Q: What does r2SCAN meta-GGA give for the Re(hcp)/Ru(hcp) interface in the (0001)/(0001) orientation (listed bottom to top, strain ≤ 1%, close-packed rows parallel) (remark: an idealized interface)?
A: The interfacial spacing for ruthenium on top of rhenium is 2.13 angstrom and the shortest Re–Ru distance across the interface between the lower Re and upper Ru slabs is 2.65 angstrom.

Q: What does r2SCAN meta-GGA give for an In atom (bonded to 5 O and 1 H; to 6 O without the defect; 1.88 Å from the defect) at an O vacancy holding two H (charge +2; as one H on metal and a hydroxyl; the missing O was bonded to 1 In and 3 Zn; nearest metals Zn at 1.7 Å, Zn at 2.2 Å, Zn at 2.2 Å, In at 2.5 Å and Zn at 3.0 Å) in amorphous mixed oxide of indium, gallium and zinc in the atomic proportions 2:1:3 (remark: not checked against measurements; a learned potential made the glass; without the cell's charged background, about 0.2 eV higher per unit of positive charge; with the core hole its sign may differ)?
A: The In 1s binding energy shift in the initial-state approximation, relative to the In mean in the pristine film is 0.28 eV and the defect-induced initial-state shift in the In 1s binding energy of the same atom is 0.02 eV.

Q: What does r²SCAN+rVV10 give for the etch step (*Ge)(*Si)SiF2 + F(g) → (*Ge)SiF3 + *Si• (F• breaking the Si-Si back bond; once the site has reacted with 1 F2) on Si$_{0.5}$Ge$_{0.5}$(100)-(2×1) with one F per dimer atom (site where one silicon atom initially binds F, F, Si and Ge at 1.59, 1.59, 2.34 and 2.38 Å respectively, in-plane cell area 1.22 nm²) (remark: not checked against measurements; one random arrangement of the alloy; the path was followed in a higher electronic state)?
A: The energy of reaction, separated reactants to product is -4.03 eV.

Q: What does r²SCAN+rVV10 give for the reaction [C3H6Cl2Si]H* + RuO4 → [C3H6Cl2Si]ORuO2(OH)* at a full inhibitor layer of trichloro(propyl)silane (bound by Si(nPr)Cl3 + H* → SiC3H7Cl2* + HCl; 2.6 per nm²), less one molecule per cell, on a-Si$_3$N$_4$ with an areal density of 4.3 per nm² for NH$_2$ and 4.3 per nm² for NH (surface cell area 1.16 nm²) (remark: not checked against measurements; from a constrained structure, not a true saddle; its edge-sharing tetrahedra may be unusually reactive; one patch of a glass that a learned potential made; the slab has a lower form)?
A: The energy of the transition state with respect to the separated reactants is 0.09 eV and the surface reaction barrier starting from the adsorbed state is 0.70 eV.

Q: What does CCSD(T)//ωB97X-D3(BJ) give for the gas-phase dissociative electron attachment e⁻ + SnCl2(NCMe) → SnCl2⁻ + MeCN (NCMe: acetonitrile) (remark: not checked against measurements)?
A: The 0 K thermochemical limit for the reaction is -1.00 eV.

Q: What does r²SCAN ΔSCF on r²SCAN+rVV10 geometries give for a C atom (in C2H5O; bonded to 2 H, O and C) of reacted Si(OEt)4 (split into C6H15O3Si (on Ir and O) and C2H5O (on Ir)) on Ir(111), with a quarter layer of O in fcc hollows (2×2) (coverage 0.98 per nm²) (remark: not checked against measurements; other products may be lower)?
A: The core-level C 1s binding-energy shift (relative to C bonded to 2 H, O and C in gaseous Si(OEt)4, after adding the adsorbate-free surface's work function) is -1.54 eV, the initial-state part of the C 1s shift (relative to C bonded to 2 H, O and C in gaseous Si(OEt)4, after adding the adsorbate-free surface's work function) is 1.02 eV and the final-state (screening) part of the C 1s shift (relative to C bonded to 2 H, O and C in gaseous Si(OEt)4, after adding the adsorbate-free surface's work function) is -2.56 eV.

Q: What does rev-vdW-DF2 give for the reaction of adsorbed MoO$_2$Br$_2$ with adsorbed AlH$_2$ to form adsorbed AlH$_2$Br and MoO$_2$Br on Mo(110) (remark: this method missed its lab check; only an estimate, as no saddle converged)?
A: The transition-state energy relative to the separately adsorbed reactants is 0.79 eV.

Q: What does r²SCAN+rVV10 give for the etch step Br2(g) → Br (on 1 In and 1 Zn) + Br (on 1 O) (Br2 breaking its Br-Br bond) on pristine amorphous InGaZnO$_4$ (cell area 1.16 nm²) (remark: not checked against measurements; a lower path may exist; one patch of a glass that a learned potential made)?
A: The activation barrier (from an intermediate) is 0.37 eV, the energy of the transition state with respect to the infinitely separated reactants is -1.13 eV, the reverse barrier height (from an intermediate state) is 0.08 eV and the overall energy barrier (largest rise from any state to a later one) is 0.37 eV.

Task: estimate the HISS result for an As-vacancy defect near the Al$_2$O$_3$–In$_{0.5}$Ga$_{0.5}$As(001) (cation-terminated) interface ((2 Ga, 2 In)-coordinated site in In$_{0.5}$Ga$_{0.5}$As, d = 7.9 Å from interface 2, lower cation-terminated (001) face in contact with Al$_2$O$_3$) (remark: one site in one model; includes a wider rearrangement of the stack; the same calculation in HSE06 missed its lab check).
Answer: effective correlation energy U for defect charge q = -1 0.47 eV

Q: What does HSE06 hybrid DFT give for the vacancy–vacancy complex ($\mathrm{V_{Hf}}$–$\mathrm{V_{O}}$) in ferroelectric orthorhombic HfO$_2$ (charge -3, spin 1/2, on the O site with 3 Hf at a mean 2.10 Å, about C1 symmetry, nucleus: O with 4 Hf at 2.07 to 2.25 Å, 5.41 Å from the atom with the most spin) (remark: the electron may be partly the host's own)?
A: The oxygen-17 hyperfine interaction tensor eigenvalue closest to zero is -13.9 MHz, the oxygen-17 hyperfine interaction tensor eigenvalue with the middle absolute value is -14.0 MHz, the oxygen-17 hyperfine interaction tensor eigenvalue farthest from zero is -19.8 MHz and the core spin-polarisation contribution to A$_{iso}$(¹⁷O) is 1.24 MHz.

Q: What does PBEsol on rescaled r²SCAN geometries give for a freestanding nanowire (growth direction [100], diameter 1.21 nm) of TiSi$_2$ (Fddd, no. 70) (bulk lattice parameters ordered a < b < c, periodic unit Ti$_{13}$Si$_{26}$ with 39 atoms, at 300 K, I ∥ wire axis) (remark: not checked against measurements; partly reconstructed from the ideal cut)?
A: The Sharvin conductance is 5.09 G₀, the ballistic conductance per unit area is 0.349 ×10¹⁵ S/m², the Sharvin conductance per unit area relative to the bulk value is 0.519 and the conductivity relative to bulk at the same constant relaxation time is 0.173.

Q: What does HSE06 hybrid DFT give for the chlorine–vacancy complex ($\mathrm{Cl_{O}}$–$\mathrm{V_{O}}$) in corundum (Al$_2$O$_3$) (charge 0, spin 1/2, about C1 symmetry, nucleus: O with 4 Al at 1.85 to 2.05 Å, 2.95 Å from the atom with the most spin)?
A: The oxygen-17 hyperfine interaction tensor eigenvalue closest to zero is -33.4 MHz, the oxygen-17 hyperfine interaction tensor eigenvalue with the middle absolute value is -33.5 MHz, the oxygen-17 hyperfine interaction tensor eigenvalue farthest from zero is -49.4 MHz and the core spin-polarisation contribution to A$_{iso}$(¹⁷O) is 3.62 MHz.

Q: What does ωB97M-V/SMD//B3LYP-D4 with no outer waters give for aqueous-phase [Ru(P$_2$O$_7$)(H$_2$O)$_4$]− (octahedral, doublet, ligand bound by 2 phosphoryl O; ligand, in any protonation state: pyrophosphate)?
A: The lowest Wiberg bond order from Ru to the ligand's phosphoryl O is 0.51, the highest Wiberg bond order from Ru to the ligand's phosphoryl O is 0.56, the smallest Ru–O(water) Wiberg bond index (WBI) is 0.30 and the maximum Ru–OH₂ Wiberg bond index is 0.35.

Task: estimate the r2SCAN meta-GGA result for an O atom (bonded to 2 In, 1 Ga and 1 Zn at 1.91 to 2.26 Å) in amorphous mixed oxide of indium, gallium and zinc in the atomic proportions 2:1:1 (quenched, defect-free, sample ID 5) (remark: such values missed their lab check; a learned potential made the glass; the sign means little, as η is near 1).
Answer: NQCC C_Q for ¹⁷O -2.29 MHz and electric-field-gradient (EFG) asymmetry η 0.90

Task: estimate the ωB97X-D3(BJ) result for gaseous ZnCp2⁺ (doublet, cation of: bis(cyclopentadienyl)zinc).
Answer: Hirshfeld charge on Zn 0.52 e, least positive Hirshfeld charge on one cyclopentadienyl ligand 0.00 e, most positive Hirshfeld charge on one cyclopentadienyl ligand 0.48 e, Hirshfeld ρ$_s$(Zn) 0.01, lowest Hirshfeld spin population on one cyclopentadienyl ligand 0.04 and highest Hirshfeld spin population on one cyclopentadienyl ligand 0.96

Task: estimate the r²SCAN+rVV10 result for Ba-substituted perovskite SrTiO$_3$ (3 Ba on Sr sites per 4 formula units) (lowest arrangement found, (001) film clamped to the lattice of SrVO3, space group P4mm) (remark: not checked against measurements; functionals give different forms of the perovskite cell; for one orientation of the dopants).
Answer: O-projected weight of the valence band edge 0.99 and fraction of Ti character at the bottom of the conduction band 0.96